DFT results

r²SCAN predicts that L12 Co3Ti [Pm-3m, cubic] (-2.4% (111) biaxial strain) (remark: doubtful) has a magnetization M of 0.69 Bohr magnetons per atom. AM05 gives CrHf2N3 [Immm, orthorhombic] (-0.75% (001) biaxial strain) a magnetization M of 0.37 Bohr magnetons per atom. v2-sregTM gives Eu3InO [Pm-3m, cubic] a magnetization M of 4.20 Bohr magnetons per atom. r²SCAN predicts that HfVS2Se2 [C2/m] has a magnetization M of 0.17 Bohr magnetons per atom. r²SCAN predicts that FeIr3 [P2/m, monoclinic] has a magnetization M of 0.00 Bohr magnetons per atom. sX-LDA gives F2Mn2OSr2Te2 [I4/mmm, tetragonal] (uniaxial strain ε = -0.5% along [110]) a magnetization M of 0.00 Bohr magnetons per atom. HSE predicts that NiSbV [F-43m, cubic] (under 2.5 GPa) has a magnetization M of 0.69 Bohr magnetons per atom. OFR2 predicts that hexagonal GeMn3 [P63/mmc, hexagonal] (-2.25% [0001] uniaxial strain, lateral dimensions fixed) has a magnetization M of 2.34 Bohr magnetons per atom. In experiments on unstrained GeMn3 (D0_22, I4/mmm), the saturation moment per atom is 0.23 μB (298 K, composition Mn3.4Ge). r²SCAN predicts that F6FrRu [R-3m, rhombohedral] has a magnetization M of 0.38 Bohr magnetons per atom. r²SCAN predicts that Au8CoCu [Cmmm, orthorhombic] (remark: not the ground state) has a magnetization M of 0.19 Bohr magnetons per atom. r²SCAN predicts that FePdPt2 [P4/mmm] (+0.75% uniaxial strain along [110]) has a magnetization M of 1.16 Bohr magnetons per atom. N12 gives MnCd3Se4 [P-42m] a magnetization M of 0.00 Bohr magnetons per atom.